Simulation summary

Calculations on YBi$_2$O$_4$I in P4/mmm with r²SCAN yield a VB1–VB2 splitting of 0.20 eV.
With r²SCAN, we obtain for La2Y2Mg in C2/m a magnetization M of 0.00 μB per atom.
Calculations on Ba$_3$Pd$_2$Zn$_4$ in C2/m with r²SCAN yield a volume-specific absorption cross-section σ$_{abs}$/V of a small sphere in H₂O (400–700 nm) of 30 μm²/μm³ and a volume-specific absorption cross-section σ$_{abs}$/V of a small sphere in H₂O (700–1350 nm) of 7.0 μm²/μm³.
Calculations on Sc$_2$Rh$_3$Ir$_3$B$_4$ in P2/m with r²SCAN yield an average Bader charge of Sc of 1.58 e, an average Bader charge of Rh of -0.43 e, an average Bader charge of Ir of -0.69 e and an average Bader charge of B of 0.05 e.
With r2SCAN+U, we obtain for CsZnVP6O18 in P1 a magnetization M of 0.07 μB per atom.
Calculations on MgTi$_2$CrIr$_2$Al$_2$ in P$\bar{4}$m2 with r²SCAN yield a main component V$_{zz}$ of the EFG tensor at Al of -0.74 ×10²¹ V/m², an electric field gradient asymmetry η at the aluminum nucleus of 0.83, a magnitude of C$_Q$(Al) of 2.64 MHz and a highest zero-field quadrupole resonance frequency of the Al nuclei of 0.717 MHz.
Calculations on TiTaNb2Mo in P21/m with r²SCAN yield an ω$_p$ of 4.46 eV, a v$_F$,rms of 3.60 ×10⁵ m/s, a ρ$_{0λ}$ product of 9.83 ×10⁻¹⁶ Ω m², a minimum plasma frequency of 4.19 eV, a largest intraband plasma frequency of 4.71 eV and a product of resistivity and electron mean free path along the most favourable axis of 8.84 ×10⁻¹⁶ Ω m².
With r2SCAN+rVV10, we obtain for Y$_4$Bi$_2$SbAs in P2/m an interband ε$_2$ at 3 eV of 14 and an interband ε$_2$ at 5 eV of 10.
Calculations on AlTa$_2$O$_6$ in P4$_2$/mnm with r²SCAN yield an electron DOS mass m$_{de}$ of 5.5 mₑ, an effective DOS N$_c$ (T = 300 K) of 3.2e+20 cm^-3, a gap to the next-higher conduction band in the same spin channel of 0.12 eV, a hole effective mass of 2.3 mₑ, a density of states effective mass of holes of 6.5 mₑ and a valence band effective density of states N$_v$ at 300 K of 4.2e+20 cm^-3.
With r²SCAN, we obtain for Pr$_2$ReC$_2$ in Pnma a DOS(E$_F$) of 0.39 per eV per atom.
With r²SCAN, we obtain for V$_7$Fe$_6$ in R$\bar{3}$m a number of electrons in occupied 3d states per V atom of 3.9, a V 3d-band center vs. E$_F$ (occupied states) of -1.81 eV, a number of electrons in occupied 3d states per Fe atom of 6.8 and a Fe 3d-band center vs. E$_F$ (occupied states) of -2.62 eV.
Calculations on ZrSnSi$_2$O$_7$ in C2 with r²SCAN yield a volume of 12.8 Å³ per atom.
Calculations on Tm$_2$Zn$_{17}$ in R$\bar{3}$m with r²SCAN (remark: 4f levels left out) yield a theoretical band gap of 0.00 eV.
Calculations on SrNi$_2$F$_8$ in C2 with r2SCAN+U yield a spin splitting between the valence band edges of 0.43 eV and an E$_{CBM}$(opposite spin) − E$_{CBM}$ of 1.50 eV.
With r2SCAN+U, we obtain for K$_3$Ag$_2$PuBr$_9$ in C2/m an average Bader charge of K of 0.89 e, an average Bader charge of Ag of 0.58 e, an average Bader charge of Pu of 2.01 e and an average Bader charge of Br of -0.65 e.
Calculations on Y$_2$CoRu$_3$Si$_4$ in P$\bar{4}$m2 with r²SCAN yield an Y 4d contribution to N(E$_F$) in states per eV per Y atom of 0.53, a Co 3d contribution to N(E$_F$) in states per eV per Co atom of 0.42, a Ru 4d contribution to N(E$_F$) in states per eV per Ru atom of 0.58 and a Si 3p contribution to N(E$_F$) in states per eV per Si atom of 0.17.